Crystal, System, Functional, Remark, "Co 2p3/2 BE (vs. EF, one-point calibration to experiment) [eV]"
bare (0001)-oriented cobalt surface, "surface Co atom (bonded to 9 Co, and to C of the adsorbate; level with the adsorbate-free surface's top heavy atom; one of 2 alike) beside the adsorbed product of the step ZnEt2 → ZnEt* + Et*, surface coverage 1.19 nm⁻²", RPBE ΔSCF on r2SCAN+rVV10 geometries, "its lab check passed, but had no case like this; its calibration, in a metal, may not carry over; the product may have lower forms; about the mean of a spin-split line", 778.17